{"formula": "Y2BiO2", "sg": "I4/mmm", "case": "Cr substituting for Bi, 1 in 5", "xc": "LDA", "density of states within about 0.4 eV of the Fermi level [states/eV per atom]": 0.143, "spin polarisation near the Fermi level [%]": 28.96, "net spin moment of the cell [μB]": 3.996, "largest spin moment on one atom [μB]": 3.772}
{"formula": "Nb3AlC2N2", "sg": "P3m1", "case": "neutral v_Nb defect (next to 4 C), 32-site supercell", "xc": "r2SCAN", "density of states within about 0.4 eV of the Fermi level [states/eV per atom]": 0.395}